According to r2SCAN, orthorhombic AgAl2Y (space group Cmcm, orthorhombic) has a bulk modulus of 88 GPa.
At the r2SCAN level, neutral Vac_Pt in C15 Laves phase BaPt2 shows a change of the net moment by a vacancy of 0.00 μB.
At the r2SCAN level, the (111) facet of cubic GaPtZr6 (space group Pm-3, cubic) shows an adsorption energy of H by r2SCAN of -1.20 eV, an adsorption energy of OH by r2SCAN of -2.786 eV and an adsorption energy of H less that of OH by r2SCAN of 1.58 eV.
At the r2SCAN level, monoclinic Ca3CuSr (space group P21/m, monoclinic) shows a shear modulus of 7 GPa and a Young's modulus of 18 GPa.
According to a search for surface states (r2SCAN+rVV10), cubic Cd3HgS4 (space group P-43m, cubic) (remark: may differ on a face or cut of like energy) has a calculated semilocal surface band gap of 1.04 eV.
According to r2SCAN+rVV10, monoclinic Ag2CdSe2SiTe2 (space group C2, monoclinic) has a binding energy of a hydrogen-like donor of 13.3 meV, an orbital radius of a hydrogen-like donor of 49.3 Å and a static permittivity that screens a point charge of 11.0.
At the r2SCAN+U level, triclinic CMn7Na32O32 (space group P1, triclinic) shows a shear modulus of 28 GPa and a Young's modulus of 72 GPa.
According to r2SCAN, the (100) facet of B20 AlPd has a surface energy of 1.5 J/m².